Computed values

Calculations on a Ga atom (neighbours O at 1.81, 1.83, 1.87 and 1.88 Å; nearest metal Zn at 3.01 Å) in amorphous phase of InGaZnO4 (3 K/ps quench) (melt-quench model no. 1, without defects) with r²SCAN ΔSCF (remark: not checked against measurements; a learned potential made the glass) yield a Ga 2p XPS binding energy shift vs. the mean over Ga atoms in the defect-free film of -0.29 eV.